Compound  Space group  Case  Method  Remark  Principal component of A(¹⁴N) with the smallest absolute value [MHz]  ¹⁴N HFC principal value A_ii (second largest in magnitude) [MHz]  Principal ¹⁴N hyperfine coupling constant of largest magnitude [MHz]  Core spin-polarisation contribution to the ¹⁴N Fermi contact term [MHz]
α-quartz SiO₂  -  nitrogen-on-oxygen substitution adjacent to interstitial fluorine, charge -1, spin 1/2, about C1 symmetry, nucleus: N with 2 Si at 1.69 to 1.73 Å, part of the defect and with the most spin  HSE06 hybrid DFT  -  -11.8  -12.9  108  -39.7
beta-Si₃N₄  -  iron-on-silicon substitution, charge -1, spin 5/2, about Cs symmetry, nucleus: N with 2 Si at 1.68 Å and 1 Fe at 1.90 Å, 1.9 Å from the atom with the most spin  HSE06 hybrid DFT  -  3.66  5.71  7.27  -1.60
θ-Al₂O₃  C2/m  nitrogen-on-oxygen substitution, charge 0, spin 1/2, on the O site with 3 Al at a mean 1.79 Å, about Cs symmetry, nucleus: N with 3 Al at 1.82 to 1.91 Å, part of the defect and with the most spin  HSE06 hybrid DFT  -  -15.7  -15.9  104  -39.2
argutite (GeO₂)  -  nitrogen-on-oxygen substitution, charge 0, spin 1/2, about C2v symmetry, nucleus: N with 3 Ge at 1.91 to 1.93 Å, part of the defect and with the most spin  HSE06 hybrid DFT  -  -7.84  -8.35  119  -43.3
monoclinic Ga₂O₃  -  interstitial nitrogen, charge +1, spin 1, about Cs symmetry, nucleus: N with 1 O at 1.22 Å and 2 Ga at 2.04 to 2.05 Å, part of the defect and with the most spin  HSE06 hybrid DFT  -  -15.0  21.8  41.9  -29.9
GaN (gallium nitride)  -  magnesium-on-gallium substitution adjacent to a gallium-site vacancy, charge -1, spin 3/2, about C1 symmetry, nucleus: N with 3 Ga at 1.93 Å, 3.51 Å from the atom with the most spin  HSE06 hybrid DFT  -  -0.03  -0.07  36.6  -12.5
AlN (aluminum nitride)  -  aluminum on the nitrogen site, charge +1, spin 3/2, about C3v symmetry, nucleus: N with 4 Al at 1.85 to 1.90 Å, 3.46 Å from the atom with the most spin, mean of 3 alike  HSE06 hybrid DFT  -  2.62  2.63  4.67  -0.55
InGaZnO₄ (indium gallium zinc oxide)  P2/m  nitrogen-on-oxygen substitution adjacent to a tin-on-gallium substitution, Ga and Zn ordered in rows, charge +1, spin 1/2, on the O site with 2 Ga and 2 Zn at a mean 2.03 Å, about C1 symmetry, nucleus: N with 1 Ga at 1.92 Å, 1 Zn at 1.98 Å and 1 Sn at 2.03 Å, part of the defect and with the most spin  HSE06 hybrid DFT  -  -8.43  -8.97  108  -39.8
Si2N2O  Cmc21  P on Si's site next to interstitial H, charge +1, spin 1/2, about C1 symmetry, nucleus: N with 3 Si at 1.71 to 1.74 Å, 2.54 Å from the atom with the most spin  HSE06 hybrid DFT  this charge is never the stable one  4.29  4.30  10.2  -1.68
h-BN  P63/mmc  vacancy of B next to interstitial H, at the measured lattice, charge 0, spin 1, about C2v symmetry, nucleus: N with 1 H at 1.02 Å and 2 B at 1.42 Å, 2.76 Å from the atom with the most spin  HSE06 hybrid DFT  -  4.37  4.57  11.0  -2.06
ordered Hf₀.₅Zr₀.₅O₂  Pc  interstitial nitrogen, polar orthorhombic phase, Hf and Zr in alternate (001) planes, charge 0, spin 1/2, about C1 symmetry, nucleus: N with 1 O at 1.34 Å, 1 Hf at 2.11 Å and 2 Zr at 2.12 to 2.89 Å, part of the defect and with the most spin  HSE06 hybrid DFT  -  -10.5  -13.4  100  -37.3
ZnO (zinc oxide)  -  nitrogen-on-oxygen substitution adjacent to a zinc-site vacancy, charge -2, spin 1/2, about Cs symmetry, nucleus: N with 3 Zn at 1.90 to 1.91 Å, part of the defect and with the most spin  HSE06 hybrid DFT  -  -3.49  -3.67  114  -40.4
4H-SiC  -  nitrogen-on-carbon substitution adjacent to a silicon-site vacancy, 4H polytype, charge -1, spin 1, on the hexagonal site of C and the quasi-cubic site of Si, about Cs symmetry, nucleus: N with 3 Si at 1.76 to 1.77 Å, part of the defect, 3.46 Å from the atom with the most spin  HSE06 hybrid DFT  -  -0.92  -0.93  -0.99  0.00
bixbyite In2O3  Ia-3  N on O's site, charge +3, spin 1, about C1 symmetry, nucleus: N with 1 O at 1.26 Å and 1 In at 2.32 Å, part of the defect and with the most spin  HSE06 hybrid DFT  -  -15.3  35.9  37.8  -33.3